According to r2SCAN, Lu7Y8CoO16(O2)8 (Cm) has a modulus of rigidity (G) of 64 GPa and a Young's modulus of 171 GPa.
At the r2SCAN level, GdCu3Al2 (Cmmm) shows a modulus of rigidity (G) of 65 GPa and a Young's modulus of 164 GPa.
At the r2SCAN level, Zr3Mn4Ge4 (Immm) shows a modulus of rigidity (G) of 76 GPa and a Young's modulus of 185 GPa.
According to r2SCAN, V9Zn (Cmmm) has a modulus of rigidity (G) of 23 GPa and a Young's modulus of 65 GPa.
At the r2SCAN+rVV10 level, spinel zinc rhodate shows a modulus of rigidity (G) of 61 GPa and a Young's modulus of 167 GPa.
According to r2SCAN, Zr6AlO (R-3) has a modulus of rigidity (G) of 44 GPa and a Young's modulus of 117 GPa.
At the PBEsol level, TiTaN (Pmn21) shows a modulus of rigidity (G) of 145 GPa and a Young's modulus of 365 GPa.
According to r2SCAN+rVV10, K2CuCl5 (I4mm) has a modulus of rigidity (G) of 6 GPa and a Young's modulus of 16 GPa.